DFT results

We ran HISS on an O vacancy with added N near the interface of amorphous La2O3 on amorphous SiO2 (0.5 Å into the amorphous La2O3 from interface 1) (remark: one site in one model; shallow levels aren't counted; includes a wider rearrangement of the stack; a more oxidized form may be more stable) and found that its most stable defect charge state with the Fermi energy at the amorphous La2O3 valence-band edge is 3 e and its q at EF = E_CBM of amorphous La2O3 is -1 e.

We ran TASK on O vacancy near the amorphous La2O3/amorphous HfO2 interface (within a-HfO2, 5.2 Å beyond interface 2, first shell of 3 Hf) (remark: one site in one model; shallow levels aren't counted; includes a wider rearrangement of the stack; a lower structure may be missing) and found that its most stable defect charge state with the Fermi energy at the amorphous La2O3 valence-band edge is 2 e and its q at EF = E_CBM of amorphous La2O3 is -2 e.